Simulation summary

Within DFT (PBEsol), Li3SbO4 (lithium orthoantimonate) [#12] is found to have a ΔEf of -1.93 eV atom⁻¹.
Within DFT (PBEsol), Ni7PtPdFe3 [#47] is found to have a ΔEf of -0.06 eV atom⁻¹.
Within rVV10, Al5NAs2P2 [#160] is found to have a ΔEf of -0.54 eV atom⁻¹.
Within DFT (r2SCAN), LaBaC [#129] is found to have a ΔEf of 0.06 eV atom⁻¹.
Cr3SiP [#63] was studied in DFT (PBEsol), where its ΔEf equals -0.08 eV atom⁻¹.
GaTi4C2S [#187] was studied in DFT-LDA (remark: doubtful: it includes the strain energy of another functional's geometry), where its ΔEf equals -1.15 eV atom⁻¹.
Within DFT (r2SCAN), NiPt2Ti3 [#11] (remark: doubtful: it relaxed to a cell whose proportions differ from the given one's by over 8%) is found to have a ΔEf of -0.81 eV atom⁻¹.
Hg2MgS3 [#164] was studied in PET-OMAD-S (machine-learned potential), where its ΔEf equals -0.50 eV atom⁻¹.